{"formula": "YSc₃InN₅", "sg": "I4mm", "case": "(110) surface plane, 4.6 Å thin film", "xc": "GGA-PBEsol", "electron affinity (EA) [eV]": 2.47}